Simulation summary

Calculations on an O atom (bonded to 1 In, 2 Ga and 1 Zn; 2.95 Å from the defect) at an O vacancy (charge +2; the missing O was bonded to 3 Ga; nearest metals Ga at 1.7 Å, Ga at 2.1 Å, Ga at 2.7 Å, Ga at 2.7 Å and In at 3.3 Å) in InGaZnO4 (amorphous, quench rate = 3 K/ps) with r²SCAN (remark: such values missed their lab check; a learned potential made the glass; includes a lasting rearrangement of the glass) yield a ¹⁷O NMR quadrupolar coupling parameter C_Q of -2.52 MHz and an electric field gradient asymmetry parameter of 0.81.

Calculations on an O atom (bonded to 3 In and 1 Ga; 3.32 Å from the defect) at an O vacancy (charge +2; the missing O was bonded to 2 In and 1 Ga; nearest metals In at 2.0 Å, In at 2.2 Å, Ga at 2.3 Å, In at 3.6 Å and Zn at 3.8 Å) in amorphous In-Ga-Zn oxide (In:Ga:Zn = 10:1:1) with LAK on r2SCAN geometries (remark: such values missed their lab check; a learned potential made the glass; includes a lasting rearrangement of the glass) yield a ¹⁷O NMR quadrupolar coupling parameter C_Q of 1.23 MHz.